Simulation summary

formula  system  functional  remark  result
decomposition of the HI adsorbate to H and I adatoms on molybdenum (321)  -  harmonic transition-state theory on RPBE//rev-vdW-DF2  the saddle is mainly another motion than the bond's breaking  log10 of the forward rate constant in s⁻¹ (200 °C) 11.3; log10 of the forward rate constant in s⁻¹ (300 °C) 11.5; log10 of the forward rate constant in s⁻¹ (400 °C) 11.6; log10 of the backward rate constant in s⁻¹ (300 °C, per site at unit coverages) -9.6; log10 of the reaction probability per collision from the gas (300 °C) -0.4
C2H6(a) → 2 CH3(a) over Ru(10-15)  -  harmonic transition-state theory on rev-vdW-DF2  this method missed its lab check on barriers  log10 of the forward rate constant in s⁻¹ (200 °C) -1.5; log10 of the forward rate constant in s⁻¹ (300 °C) 1.0; log10 of the forward rate constant in s⁻¹ (400 °C) 2.8; log10 of the backward rate constant in s⁻¹ (300 °C, per site at unit coverages) -4.8; log10 of the reaction probability per collision from the gas (300 °C) -9.6
the reaction NH* → H* + N* on Rh(111) precovered with 6.0 NH per nm²  1.01 nm² cell  harmonic transition-state theory on rev-vdW-DF2  this method missed its lab check on clean surfaces' barriers; the layer rearranges into a higher form than its reference, and a lower one may exist  log10 of the forward rate constant in s⁻¹ (200 °C) 2.5; log10 of the forward rate constant in s⁻¹ (300 °C) 4.5; log10 of the forward rate constant in s⁻¹ (400 °C) 5.8; log10 of the backward rate constant in s⁻¹ (300 °C, per site at unit coverages) 4.1
ring cleavage of surface-bound cyclo[C(CHC)CHCHCHCH] to give the open-chain species CHCHCHCHCCHC* on Ir(111)  -  harmonic transition-state theory on RPBE//rev-vdW-DF2  -  log10 of the forward rate constant in s⁻¹ (200 °C) 0.4; log10 of the forward rate constant in s⁻¹ (300 °C) 2.6; log10 of the forward rate constant in s⁻¹ (400 °C) 4.2; log10 of the backward rate constant in s⁻¹ (300 °C) 2.9